Computed values

formula	case	theory	surface energy σ [J/m^2]
quartz-type GeO2	(0001) facet, thickness t = 9.6 Å	RPBE	0.45